RPBE//rev-vdW-DF2 gives *PH₃ → *PH₂ + *H over Cu(111) an activation barrier from the adsorbed reactant of 0.75 eV and an energy of the transition state relative to the gas-phase reactant of 0.49 eV.

r2SCAN+rVV10//rev-vdW-DF2 predicts that the reaction Ta(NH2)Cp(CO)2* → TaCp(NH)(CO)2* + H* on N-terminated ε-TaN(10-11) (remark: the same calculation in rev-vdW-DF2 missed its lab check) has an activation barrier from the adsorbed reactant of 0.34 eV.

rev-vdW-DF2 predicts that the elementary step *CH₃OH → *CH₂OH + *H on Ir(111) in the presence of 1.9 adsorbed MeCp per nm² (periodic surface cell of 1.61 square nanometres) (remark: this method missed its lab check on clean surfaces' barriers) has an activation barrier from the adsorbed reactant of 0.76 eV and a reverse activation barrier from the separately adsorbed products of 0.88 eV.

RPBE//rev-vdW-DF2 predicts that the reaction HCOOH* → HCOO* + H* on Rh(211) precovered with 9.4 CO per nm² (1.07 nm² cell) (remark: the reactant is unbound in this method, so this means little) has an activation barrier from the adsorbed reactant of 1.38 eV.

RPBE//rev-vdW-DF2 gives the dissociation of adsorbed MoO₂I₂ into adsorbed MoO₂I and I on CO-precovered Mo(321) (7.2 CO per nm²) (periodic surface cell of 1.11 square nanometres) (remark: the layer rearranges into a higher form than its reference, and a lower one may exist; it may split as it lands; the saddle has no imaginary mode on a rigid slab; the surface itself rearranges) an activation barrier from the adsorbed reactant of 0.15 eV.

RPBE//rev-vdW-DF2 predicts that *Al(C₂H₅)Cl → *Al(C₂H₅) + *Cl on the Al/Ru-terminated RuAl(110) facet (remark: the top lies below the separated reactants or products) has an activation barrier from the adsorbed reactant of -0.03 eV.

optB88-vdW//rev-vdW-DF2 predicts that the reaction C2H6* → C2H5* + H* on Si-terminated Mo5Si3(110) (remark: the same calculation in rev-vdW-DF2 missed its lab check; the barrier may be too low, as DFT didn't follow the whole path) has an activation barrier from the adsorbed reactant of 1.07 eV and an energy of the transition state relative to the gas-phase reactant of 0.76 eV.

r2SCAN+rVV10//rev-vdW-DF2 predicts that the reaction SiI₂OC(CH₃)(CHC(CH₃)(O))* → SiIOC(CH₃)(CHC(CH₃)(O))* + I* on Ni/Si-terminated NiSi(010) (axes b < a < c) (remark: the same calculation in rev-vdW-DF2 missed its lab check; the barrier may be too low, as DFT didn't follow the whole path) has an activation barrier from the adsorbed reactant of 0.23 eV.